ScNi<sub>5</sub> [Cmmm] was studied in r²SCAN, where its resistivity times mean free path along worst axis equals 18.7 ×10⁻¹⁶ Ω m² and its spin polarisation of current equals 33 %.